Computed values

Task: estimate the GGA-PBEsol result for rhombohedral OsTlCl₆ (R3̄m, #166).
Answer: reciprocal of the direction-averaged inverse hole effective mass 0.894 m0 and highest spin magnetic moment among all atomic sites 1.721 μB

Task: estimate the r²SCAN result for SrPbSn2O6 (P42/mcm).
Answer: reciprocal of the direction-averaged inverse hole effective mass 1.096 m0 and total energy with respect to the I4̄2m-ordered phase 1.387 meV atom⁻¹

Q: What does optB88-vdW give for monoclinic Ga₂SeSTe (Cc, #9) (remark: doubtful)?
A: The reciprocal of the direction-averaged inverse hole effective mass is 0.503 m0.

Q: What does GGA-PBEsol give for triclinic BeAg₂SiTe₃S (P1, #1)?
A: The reciprocal of the direction-averaged inverse hole effective mass is 0.231 m0 and the median photon energy of the optical transitions is 3.857 eV.

Q: What does r2SCAN+D3(BJ) give for W3S2Se2Te2 (P3m1)?
A: The reciprocal of the direction-averaged inverse hole effective mass is 1.000 m0.

Q: What does DFT-LDA give for triclinic C₆H₁₂O₆Re₂S₂ (P1̄, #2) (pressurized to 2 GPa)?
A: The reciprocal of the direction-averaged inverse hole effective mass is 2.603 m0.

Task: estimate the PBEsol+U result for tetragonal BaSrHf₂O₆ (P4/mmm, #123) (remark: doubtful).
Answer: reciprocal of the direction-averaged inverse hole effective mass 1.196 m0

Task: estimate the r²SCAN result for monoclinic YSc₂AlN₄ (C2/m, #12) (biaxially strained by +2% in the (010) plane).
Answer: reciprocal of the direction-averaged inverse hole effective mass 0.417 m0, E_strain 11.89 meV atom⁻¹ and direction-averaged in-plane stress σ_ip (positive for tension) 8.255 GPa

Q: What does r²SCAN give for MgCd2Zn3S6 (P3m1) (+2% biaxial strain in the (11-20) plane)?
A: The reciprocal of the direction-averaged inverse hole effective mass is 0.610 m0, the E_strain is 6.220 meV atom⁻¹ and the direction-averaged in-plane stress σ_ip (positive for tension) is 2.378 GPa.

Task: estimate the TASK result for rhombohedral Al₇Sb₅As₂ (R3m, #160) (biaxially strained by +2% in the (0001) plane).
Answer: reciprocal of the direction-averaged inverse hole effective mass 0.295 m0

Q: What does DFT-LDA give for monoclinic C₄H₁₀Se (P2₁, #4)?
A: The reciprocal of the direction-averaged inverse hole effective mass is 4.481 m0.

Q: What does r²SCAN give for hexagonal CsBrCl₂ (P6₃/mmc, #194) (biaxially strained by +2% in the (0001) plane) (remark: doubtful)?
A: The reciprocal of the direction-averaged inverse hole effective mass is 2.265 m0.